DFT results

formula, space group, case, theory, outer atoms move out from slab middle (Ba) [Å]
Ba6Bi3O2, "I4/mmm, No. 139", "(001) face, Ba-terminated, with Bi beneath", r²SCAN+rVV10, -0.06